DFT results

We ran r2SCAN+rVV10 on orthorhombic WOSe2 [Cmme, orthorhombic] and found that its mass per unit volume is 6.56 g cm⁻³, its decomposition energy (negative if stable) is 446 meV per atom and its cohesive energy of the solid is 4.80 eV per atom.
When the cubic Ca6Sn2ON (111) surface [Fm-3m, cubic] is calculated with r²SCAN, the specific surface energy is 1.1 J/m2.
We ran r²SCAN on tetragonal NdNi2Sb2 [P4/nmm, tetragonal] (element: Ni) and found that its average screening-induced shift of the nickel 2p3/2 level is -0.03 eV.
We ran r2SCAN+rVV10 on Tl2C2O4 [P21/c] and found that its E_form is -1.2 eV per atom.